At the DLPNO-CCSD(T)/CBS//B3LYP-D4 plus ωB97M-V/SMD solvation level, the aqueous cleavage of the Si-C bond of Si(CH3)2(OH)-CH3 (a cluster model of a low-k organosilicate) by OH⁻ (3 further explicit waters, etchant at 1 mol/L, direct path with no adduct) (remark: this method missed its lab check; the change with temperature is unreliable; B3LYP-D4 and ωB97M-V disagree, so the saddle may be misplaced) shows a log₁₀(k_TST/s⁻¹) per bond (80 °C, [etchant] = 1 M) of -10.0.